Simulation summary

Q: What does transition-state theory on optB88-vdW//r2SCAN+rVV10 (no better than guessing on published processes) give for the initial uptake of (benzene)(1,3-cyclohexadiene)ruthenium with no inhibitor on bare Cu(111) versus methylated amorphous SiO2 (a model of SiOCH), with 2.8 Si-CH3 and 1.4 OH per nm² (precursor at 10 Pa) (remark: r2SCAN+rVV10 missed its lab check on sticking probabilities; first steps on ideal surfaces, not a film's selectivity; one patch of a glass that a learned potential made; the limits are for a further step that takes 1 s or no time; the slab may have a lower form; this approach missed its lab check on selectivity; uptake on Cu(111) may be too high; uptake on SiOCH may be too low)?
A: The lower limit of the common logarithm of the Cu(111)-to-SiOCH uptake-rate ratio at 150 °C is 1.2, the lower limit of the common logarithm of the Cu(111)-to-SiOCH uptake-rate ratio at 250 °C is 1.3, the lower limit of the common logarithm of the Cu(111)-to-SiOCH uptake-rate ratio at 350 °C is 1.5, the upper bound on log10 of the uptake-rate ratio, Cu(111) to SiOCH, at 150 °C is 4.0, the upper bound on log10 of the uptake-rate ratio, Cu(111) to SiOCH, at 250 °C is 6.1 and the upper bound on log10 of the uptake-rate ratio, Cu(111) to SiOCH, at 350 °C is 7.6.